Within SevenNet-l3i5 (machine-learned potential), BeCd5Se6 (P3m1) is found to have a formation energy of -0.59 eV atom⁻¹. CaBaAsH (P6<sub>3</sub>mc) (keeping the BaCaPH lattice) was studied in GGA-PBEsol, where its bulk modulus B<sub>0</sub> equals 41 GPa. wurtzite-kesterite ZnCu<sub>2</sub>SiS<sub>4</sub> was studied in HSE06 hybrid DFT, where its calculated smallest direct gap equals 3.102 eV. Measurements on ZnCu2SiS4 (wurtz-stannite, Pmn21) find a smallest direct gap of 3.48 eV (single crystal, E parallel to c, extrapolated to 0 K, piezoreflectance). WC-type TaC was studied in PBEsol+SOC, where its density of states N(E) averaged over approximately E<sub>F</sub> ± 0.2 eV equals 0.786 states/eV per atom.